Simulation summary

Compound & Space group & System & Theory & Remark & Result \\
\hline
β-MoSi2 & P6222, no. 180 & magnesium substitutional on silicon (Mg_Si), 1 in every 18 substituted & r²SCAN & - & substitutional energy 0.80 eV \\
Ca2Pt7GaP3 (calcium platinum gallium phosphide) & I-4m2, no. 119 & neutral oxygen in an interstitial position (O_i), supercell size: 26 atoms & r²SCAN+D3(BJ)-ATM & - & density of states within about 0.4 eV of the Fermi energy 0.318 states/eV per atom \\
TaVPt14 intermetallic & P4/mmm, no. 123 & neutral platinum vacancy (Vac_Pt) (site 2 of 5), supercell size: 32 atoms & r²SCAN & - & mean outward NN displacement Δr around the defect -0.034 Å; maximum displacement of a host atom from its unrelaxed position 0.064 Å \\
Cs2Sn2Cl5I & Amm2, no. 38 & selenium substitutional on chlorine (Se_Cl) (site 1 of 3), 1 in every 20 substituted & HSE & - & theoretical E_gap (HOMO-LUMO) 0.000 eV \\
L12 Fe3Ga & - & (311)-oriented surface, film 4.3 angstroms in thickness & r²SCAN+rVV10 & doubtful: it includes the strain energy of another functional's geometry & surface energy σ 2.36 J m-2 \\
Y2GeCl2 & P-3m1, no. 164 & 2D sheet, 1-layer & r²SCAN+rVV10 & - & cleavage energy Ecl 0.21 J m-2 \\
TaMo2 & P4/mmm & (110) surface, 6.7 Å film & HISS & doubtful: it includes the strain energy of another functional's geometry & surface energy σ 3.53 J m-2 \\
TlCdSbBr6 & P312, no. 149 & (11-20)-oriented surface, film 10.7 angstroms in thickness & HSE & - & mean nearest-neighbor separation 2.676 Å; separation of the film's two opposite outermost atomic planes 10.98 Å; shortest interatomic distance 2.555 Å \\